Task: estimate the r2SCAN result for WMoO₆ (space group Pmm2, No. 25) (remark: doubtful: it includes the strain energy of another functional's geometry).
Answer: formation energy -2.19 eV/atom

Q: What does rev-vdW-DF2 give for GeSb2SeTe3 (space group R3m)?
A: The formation energy is -0.14 eV/atom.

Task: estimate the MACE-MPA-0 (machine-learned potential) result for TiYAl2O6 (space group P4/mmm) (at 20 GPa).
Answer: volume 9.2 Å³/atom

Task: estimate the PBEsol result for B2 AlNi.
Answer: density of states within about 0.2 eV of the Fermi level 0.418 states/eV per atom and mean Fermi velocity 7.289 10⁵ m/s

Task: estimate the MACE-MPA-0 (machine-learned potential) result for LiOsCa2O6 (space group Fm-3m).
Answer: lowest optical phonon at the zone centre (negative if imaginary) -199.5 cm⁻¹

Task: estimate the PBE result for skutterudite BaFe₄Sb₁₂ (remark: doubtful: it includes the strain energy of another functional's geometry).
Answer: formation energy -0.07 eV/atom

As measured, unstrained LaCo5 (CaCu5 type, P6/mmm) has a saturation moment per atom of 1.18 μB.
Task: estimate the PBE result for CaCu5-type LaCo₅ (space group P6/mmm, No. 191) (+1.5% biaxial strain in the (0001) plane).
Answer: magnetic moment 1.16 μB/atom

Task: estimate the PBEsol result for HfNb₅N₆ (space group P6̄m2, No. 187) (-1.2% uniaxial strain along [11-20]).
Answer: mean transverse strain 0.293 %